Computed values

a search for surface states (r2SCAN) gives TiSn2O6 (P42/mnm) a calculated intrusion of empty surface bands into the bulk gap of 0.25 eV, a calculated extent of occupied surface states into the band gap of 0.40 eV and a calculated part of the energy gap Eg taken up by surface states of 0.64 eV.
a search for surface states (r2SCAN) predicts that CdAg2GeTe2S2 (C2, #5) (remark: a narrow gap among heavy atoms, without spin-orbit coupling) has a calculated intrusion of empty surface bands into the bulk gap of 0.00 eV, a calculated extent of occupied surface states into the band gap of 0.00 eV and a calculated part of the energy gap Eg taken up by surface states of 0.00 eV.
a search for surface states (r2SCAN) gives ZnCu2SiTe2S2 (C2, #5) a calculated intrusion of empty surface bands into the bulk gap of 0.00 eV, a calculated extent of occupied surface states into the band gap of 0.00 eV and a calculated part of the energy gap Eg taken up by surface states of 0.00 eV.
a search for surface states (r2SCAN+rVV10) gives ordered Cd0.2Zn0.8Se (I-4m2, #119) (remark: may differ on a face or cut of like energy) a calculated intrusion of empty surface bands into the bulk gap of 0.00 eV, a calculated extent of occupied surface states into the band gap of 0.00 eV and a calculated part of the energy gap Eg taken up by surface states of 0.00 eV.
a search for surface states (r2SCAN) gives ScAuS2 (R-3m, #166) a calculated intrusion of empty surface bands into the bulk gap of 0.00 eV, a calculated extent of occupied surface states into the band gap of 0.00 eV and a calculated part of the energy gap Eg taken up by surface states of 0.00 eV.
a search for surface states (r2SCAN) gives GaAl3As4 (P-43m) a calculated intrusion of empty surface bands into the bulk gap of 0.18 eV, a calculated extent of occupied surface states into the band gap of 0.00 eV and a calculated part of the energy gap Eg taken up by surface states of 0.18 eV.
a search for surface states (r2SCAN) gives ZnGa2GeN4 (I-42m) a calculated intrusion of empty surface bands into the bulk gap of 0.06 eV, a calculated extent of occupied surface states into the band gap of 0.20 eV and a calculated part of the energy gap Eg taken up by surface states of 0.26 eV.
a search for surface states (r2SCAN+rVV10) gives TlTeS (P1, #1) a calculated intrusion of empty surface bands into the bulk gap of 0.00 eV, a calculated extent of occupied surface states into the band gap of 0.00 eV and a calculated part of the energy gap Eg taken up by surface states of 0.00 eV.
a search for surface states (r2SCAN+rVV10) gives rock-salt PbTe (Fm-3m, #225) a calculated intrusion of empty surface bands into the bulk gap of 0.00 eV, a calculated extent of occupied surface states into the band gap of 0.06 eV and a calculated part of the energy gap Eg taken up by surface states of 0.06 eV.
a search for surface states (r2SCAN) predicts that InCu2BS4 (I-4, #82) has a calculated intrusion of empty surface bands into the bulk gap of 0.01 eV, a calculated extent of occupied surface states into the band gap of 0.00 eV and a calculated part of the energy gap Eg taken up by surface states of 0.01 eV.
a search for surface states (r2SCAN+rVV10) gives sulvanite-type VCu3Te4 a calculated intrusion of empty surface bands into the bulk gap of 0.15 eV, a calculated extent of occupied surface states into the band gap of 0.00 eV and a calculated part of the energy gap Eg taken up by surface states of 0.15 eV.
a search for surface states (r2SCAN) gives SnTiO4 (Cmmm, #65) (remark: the crystal distorts in a learned potential) a calculated intrusion of empty surface bands into the bulk gap of 0.03 eV, a calculated extent of occupied surface states into the band gap of 0.00 eV and a calculated part of the energy gap Eg taken up by surface states of 0.03 eV.
a search for surface states (r2SCAN) predicts that LuInO3 (P63cm) has a calculated intrusion of empty surface bands into the bulk gap of 0.03 eV, a calculated extent of occupied surface states into the band gap of 0.03 eV and a calculated part of the energy gap Eg taken up by surface states of 0.06 eV.
a search for surface states (r2SCAN+rVV10) gives CuSe3Br (Pmna, #53) (remark: may differ on a face or cut of like energy) a calculated intrusion of empty surface bands into the bulk gap of 0.01 eV, a calculated extent of occupied surface states into the band gap of 0.00 eV and a calculated part of the energy gap Eg taken up by surface states of 0.01 eV.
a search for surface states (r2SCAN) gives SrUO4 (R-3m) a calculated intrusion of empty surface bands into the bulk gap of 0.00 eV, a calculated extent of occupied surface states into the band gap of 0.07 eV and a calculated part of the energy gap Eg taken up by surface states of 0.07 eV.
a search for surface states (r2SCAN) gives SnMgCu2Te4 (I-42m, #121) (remark: a narrow gap among heavy atoms, without spin-orbit coupling) a calculated intrusion of empty surface bands into the bulk gap of 0.00 eV, a calculated extent of occupied surface states into the band gap of 0.00 eV and a calculated part of the energy gap Eg taken up by surface states of 0.00 eV.
a search for surface states (r2SCAN+rVV10) gives ordered ZnSnAs0.5P1.5 (C2, #5) (remark: may differ on a face or cut of like energy) a calculated intrusion of empty surface bands into the bulk gap of 0.35 eV, a calculated extent of occupied surface states into the band gap of 0.00 eV and a calculated part of the energy gap Eg taken up by surface states of 0.35 eV.
a search for surface states (r2SCAN) predicts that chalcopyrite MgSiAs2 (I-42d) (remark: may differ on a face or cut of like energy) has a calculated intrusion of empty surface bands into the bulk gap of 0.43 eV, a calculated extent of occupied surface states into the band gap of 0.00 eV and a calculated part of the energy gap Eg taken up by surface states of 0.43 eV.
a search for surface states (r2SCAN) predicts that Sn2BaO5 (Cmce, #64) (remark: the crystal distorts in a learned potential) has a calculated intrusion of empty surface bands into the bulk gap of 0.00 eV, a calculated extent of occupied surface states into the band gap of 0.03 eV and a calculated part of the energy gap Eg taken up by surface states of 0.03 eV.
a search for surface states (r2SCAN+rVV10) gives Cd2PCl2 (P21/c) (remark: may differ on a face or cut of like energy) a calculated intrusion of empty surface bands into the bulk gap of 0.00 eV, a calculated extent of occupied surface states into the band gap of 0.27 eV and a calculated part of the energy gap Eg taken up by surface states of 0.27 eV.
a search for surface states (r2SCAN) predicts that cubic SnBaO3 (Pm-3m, #221) has a calculated intrusion of empty surface bands into the bulk gap of 0.74 eV, a calculated extent of occupied surface states into the band gap of 0.33 eV and a calculated part of the energy gap Eg taken up by surface states of 1.07 eV.
a search for surface states (r2SCAN) gives Sc2Ti2O7 (C2/m) (remark: may differ on a face or cut of like energy) a calculated intrusion of empty surface bands into the bulk gap of 0.02 eV, a calculated extent of occupied surface states into the band gap of 0.18 eV and a calculated part of the energy gap Eg taken up by surface states of 0.20 eV.
a search for surface states (r2SCAN) gives RuSbS (P21/c, #14) (remark: may differ on a face or cut of like energy) a calculated intrusion of empty surface bands into the bulk gap of 0.28 eV, a calculated extent of occupied surface states into the band gap of 0.43 eV and a calculated part of the energy gap Eg taken up by surface states of 0.72 eV.
a search for surface states (r2SCAN+rVV10) predicts that SnAg2TeSe2 (Cmc21, #36) (remark: a narrow gap among heavy atoms, without spin-orbit coupling) has a calculated intrusion of empty surface bands into the bulk gap of 0.00 eV, a calculated extent of occupied surface states into the band gap of 0.00 eV and a calculated part of the energy gap Eg taken up by surface states of 0.00 eV.